DFT results

rutile TiO2 with 1 Nd_Ti and 1 H_i per 16-f.u. cell, most stable of the configurations tested, unstressed P1 structure, axes as in ideal rutile with a ≤ b
functional: PBEsol on r2SCAN+rVV10 geometries
remark: not checked against measurements; the rutile cell is partly reconstructed; the rutile cell can't hold a distortion that may lower it
mean Born effective charge Z*_aa of O: -2.94 e
average Born effective charge of O along the b axis: -2.93 e
mean O Born charge Z* parallel to the c axis: -3.51 e
mean Born effective charge Z*_aa of H: 0.89 e
average Born effective charge of H along the b axis: 0.52 e
mean H Born charge Z* parallel to the c axis: 0.41 e